Simulation summary

Crystal & Symmetry & Case & Functional & MLIP-BTE fraction of phonon thermal conductivity arising from intermode tunneling at room temperature [%] & Four-phonon scattering fraction for heat-carrying phonons at room temperature (BTE, MLIP) [%] & Phonon MFP at 50% of cumulative κL at room temperature from the Boltzmann transport equation with an MLIP [nm] & κL along a at room temperature (MLIP, BTE) [W m⁻¹ K⁻¹] & MLIP-based phonon thermal conductivity in the b direction at room temperature from Boltzmann transport theory [W m⁻¹ K⁻¹] & MLIP-based BTE lattice thermal conductivity along c at room temperature [W m⁻¹ K⁻¹] & lab value \\
\hline
antifluorite Mg2Si & - & temperature: 300 & Boltzmann equation in PET-MAD, on a structure that the potential relaxed and DFT didn't & 1.00 & 7.0 & 25.8 & 11.71 & 11.71 & 11.71 & thermal conductivity 7.9 W/(m K) (298 K, lattice part), thermal conductivity 8 W/(m K) (300 K, lattice part, approximate) \\
perovskite LaWN3 & - & temperature: 300 & Boltzmann equation in PET-OMat, on a structure that the potential relaxed and DFT didn't & 11.00 & 11.0 & 5.0 & 4.76 & 4.76 & 4.86 & - \\
Ca2Zr3S8 & R-3m, #166 & temperature: 300 & Boltzmann equation in PET-MAD, on a structure that the potential relaxed and DFT didn't & 6.69 & 7.1 & 48.1 & 4.49 & 4.49 & 3.34 & - \\
AuTaO4 & P-1, #2 & temperature: 300, grain: 20 & Boltzmann equation in PET-OMat, on a structure that the potential relaxed and DFT didn't & 1.04 & 4.1 & 91.9 & 10.46 & 14.07 & 10.35 & - \\
farringtonite Mg3(PO4)2 & P21/c & temperature: 300 & Boltzmann equation in PET-MAD, on a structure that the potential relaxed and DFT didn't & 5.24 & 6.9 & 23.3 & 9.26 & 5.68 & 7.92 & - \\